Calculated properties

We ran r²SCAN on the (100) surface of BaCu2Sb2 (P4/nmm) (4.6 Å film) and found that its surface energy γ is 0.6 J/m². We ran r2SCAN+SOC on a (1 0 0)-oriented surface of NbPd4Pt (#65) (7.8 Å film) (remark: doubtful: it includes the strain energy of another functional's geometry) and found that its surface energy γ is 2.0 J/m². When the (110) surface of Sn (Pa-3) (6.4 Å film) is calculated with GGA-PBEsol (remark: doubtful: the cells may differ in a second way, such as a distortion that only some of them made, so their differences needn't come from the stated change), the surface energy γ is 0.3 J/m². In the lab, Sn (I41/amd) shows a mean surface energy of 0.69 J/m². When a (1 0 0)-oriented surface of HgNaPS4 (#82) (9.5 Å film) is calculated with HSE (remark: doubtful: it includes the strain energy of another functional's geometry), the surface energy γ is 0.1 J/m². We ran PET-OMat-S (machine-learned potential) on a (11-20)-oriented surface of Al2CoCuNi (#156) (5.9 Å film) and found that its surface energy γ is 1.5 J/m². When the (101) surface of NiAlNO (P4/nmm) (12.5 Å film) is calculated with LDA (remark: doubtful: it includes the strain energy of another functional's geometry), the surface energy γ is 0.9 J/m². When a (0 0 1)-oriented surface of Ir2Lu5 (#15) (3.5 Å film) is calculated with HISS (remark: doubtful: it includes the strain energy of another functional's geometry), the surface energy γ is 1.2 J/m². When the (111) surface of vacancy-ordered double perovskite Cs2SnBr6 (Fm-3m) (6.2 Å film) is calculated with PET-MAD-S 1.6+D3(BJ) (machine-learned potential), the surface energy γ is 0.2 J/m². When the (110) surface of Ta8Ir (I4/mmm) (6.8 Å film) is calculated with PET-OMAD-S (machine-learned potential), the surface energy γ is 2.9 J/m². We ran vdW-DF3-opt2 on a (1 1 0)-oriented surface of Hf2RhRu (#123) (6.8 Å film) and found that its surface energy γ is 2.1 J/m². When a (1 0 0)-oriented surface of Pt8Ti (#139) (4.1 Å film) is calculated with GGA-PBEsol, the surface energy γ is 2.6 J/m². We ran LDA on a (1 1 0)-oriented surface of post-perovskite CaO3Sn (6.0 Å film) (remark: doubtful: it includes the strain energy of another functional's geometry) and found that its surface energy γ is 1.5 J/m².